First-principles data

We ran r2SCAN on vacancy-mediated Zn diffusion in cubic ZrN in Fm-3m, cubic (replacing nitrogen, paired with a vacancy on the N sublattice, rich limits from elemental solids or vacancy formation energy falling to zero, secondary compounds ignored) (remark: this method missed its lab check; diffusion in real samples may be far faster) and found that its activation energy for diffusion including vacancy formation in the zirconium-rich limit is 2.96 eV and its activation energy for diffusion including vacancy formation in the nitrogen-rich limit is 5.18 eV. When vacancy-mediated Ti diffusion in cubic Ir in Fm-3m, cubic (substituting for Ir, as a complex with a vacant Ir site) is calculated with r2SCAN (remark: this method missed its lab check on differences between solutes; a lower, disordered structure isn't counted), the activation energy for diffusion including vacancy formation, thermal equilibrium vacancies is 4.42 eV and the extrinsic diffusion activation energy (fixed vacancy concentration) is 2.76 eV.